{"compound": "a-SiC:H (42 at.% H, Si40C44H60)", "system": "reaction Si-CH3 + H2 → Si-H + CH4 of one molecule with one Si-CH3 bond, single typical site, bond length 1.86 Å, first shell of target Si: 4 C, of leaving C: 3 H and 1 Si, angles to the bond at C: 107°, 113°, 114°", "method": "rev-vdW-DF2 on r2SCAN+rVV10 geometries", "remark": "not checked against measurements; the glass is a bond-switching model", "relative energy ΔE of the reactant complex (free gas + empty glass = 0) [eV]": -0.02}